DFT-r2SCAN run on Au5Zn3 (Cmmm) finished: electronic density of states at the Fermi level N(E_F) = 0.25 per eV per atom
r²SCAN+rVV10 run on Ba₂SnBiP (P2₁/m, monoclinic) finished: electronic density of states at the Fermi level N(E_F) = 0.048 per eV per atom
DFT-r2SCAN run on La₂ZnN₂ (I4/mmm, tetragonal) finished: electronic density of states at the Fermi level N(E_F) = 0.34 per eV per atom
DFT-r2SCAN run on Nb₂MoIr (P4/mmm, tetragonal) finished: electronic density of states at the Fermi level N(E_F) = 0.67 per eV per atom
DFT-r2SCAN run on ErNiIn (P-62m) finished: electronic density of states at the Fermi level N(E_F) = 0.83 per eV per atom
r²SCAN+rVV10 run on ZrBi₂ (Pnnm, orthorhombic) finished: electronic density of states at the Fermi level N(E_F) = 0.21 per eV per atom
DFT-r2SCAN run on Ba2YReO6 (Fm-3m) finished: electronic density of states at the Fermi level N(E_F) = 0.40 per eV per atom
DFT-r2SCAN run on Ba₂Au₂In (C2/c, monoclinic) finished: electronic density of states at the Fermi level N(E_F) = 0.62 per eV per atom
DFT-r2SCAN run on Ti₄CrSb₂ (I4/mcm, tetragonal) finished: electronic density of states at the Fermi level N(E_F) = 0.28 per eV per atom
r²SCAN+rVV10 run on CaLa₂ScBi₄ (P2/m, monoclinic) finished: electronic density of states at the Fermi level N(E_F) = 0.46 per eV per atom
DFT-r2SCAN run on LaNi3Ga2 (P6/mmm) finished: electronic density of states at the Fermi level N(E_F) = 0.54 per eV per atom
DFT-r2SCAN run on La2W2C3 (C2/m) finished: electronic density of states at the Fermi level N(E_F) = 0.33 per eV per atom
DFT-r2SCAN run on CaNi3ZnAl (P2/m) finished: electronic density of states at the Fermi level N(E_F) = 0.53 per eV per atom
DFT-r2SCAN run on La2Rh5Zn2Sn (P4/mbm) finished: electronic density of states at the Fermi level N(E_F) = 0.43 per eV per atom
DFT-r2SCAN run on BaCu₅Au₇ (Imm2, orthorhombic) finished: electronic density of states at the Fermi level N(E_F) = 0.22 per eV per atom
DFT-r2SCAN run on Y₂Pd₄GaGe₃ (P4̄m2, tetragonal) finished: electronic density of states at the Fermi level N(E_F) = 0.49 per eV per atom
DFT-r2SCAN run on ScMgIn₆ (P4/mmm, tetragonal) finished: electronic density of states at the Fermi level N(E_F) = 0.53 per eV per atom
DFT-r2SCAN run on Ta₆SnSb (Pm3̄, cubic) finished: electronic density of states at the Fermi level N(E_F) = 0.74 per eV per atom
DFT-r2SCAN run on PdAu₆Zn (I4/mmm, tetragonal) finished: electronic density of states at the Fermi level N(E_F) = 0.31 per eV per atom
DFT-r2SCAN run on La₈ScIn₂ (Immm, orthorhombic) finished: electronic density of states at the Fermi level N(E_F) = 1.03 per eV per atom
DFT-r2SCAN run on MnNi₂Zn₂ (C2/m, monoclinic) finished: electronic density of states at the Fermi level N(E_F) = 0.40 per eV per atom
DFT-r2SCAN run on Zr6RuGe2 (P-62m) finished: electronic density of states at the Fermi level N(E_F) = 1.15 per eV per atom
DFT-r2SCAN run on SrPdPtGa₂ (P4/nmm, tetragonal) finished: electronic density of states at the Fermi level N(E_F) = 0.55 per eV per atom
DFT-r2SCAN run on TiCu₂Zn (P4/mmm, tetragonal) finished: electronic density of states at the Fermi level N(E_F) = 0.54 per eV per atom